Calculations on filled β-Mn-type Pd2Mo3N (r2SCAN-relaxed structure) with HSE06 + Boltzmann transport with a constant mean free path (remark: not checked against measurements) yield a transverse Lorentz-force magnetoresistance Δρ/ρ (mean over three axes, B × MFP = 100 T nm) of 3.7 %, a transverse Lorentz-force magnetoresistance Δρ/ρ (mean over three axes, B × MFP = 1000 T nm) of 100 %, a longitudinal Lorentz-force magnetoresistance Δρ/ρ0 (three-axis mean, B × mean free path = 100 T nm) of 2.4 % and a longitudinal Lorentz-force magnetoresistance Δρ/ρ0 (three-axis mean, B × mean free path = 1000 T nm) of 30 %.